First-principles data

Q: What does r²SCAN+rVV10//rev-vdW-DF2 give for HCOOH* + F* → HCOO* + HF* on Ir(100) (remark: the same calculation in rev-vdW-DF2 missed its lab check; a lower minimum lies just before the saddle; the top lies below the separated reactants or products)?
A: The activation barrier from reactants adsorbed at infinite separation is -0.09 eV.